{"formula": "W2TiS2Se4", "sg": "P3m1", "case": "-2.4% axial strain in the [11-20] direction", "xc": "r2SCAN+D3(BJ)", "a [Å]": 3.303, "cell length c [Å]": 19.58, "ρ_calc [g/cm3]": 7.252, "average nearest-neighbor distance ⟨dNN⟩ [Å]": 2.485, "shortest center-to-vertex distance in the S coordination polyhedron [Å]": 2.415, "distance from S to its farthest first-shell neighbor [Å]": 2.429}
{"formula": "Ti2Cu3", "sg": "I4/mmm", "xc": "vdW-DF-cx", "remark": "doubtful: the smearing may have much effect on the result", "average DOS within approximately ±0.2 eV of the Fermi level [states/eV per atom]": 1.059, "largest atomic spin magnetic moment [μB]": 0.000}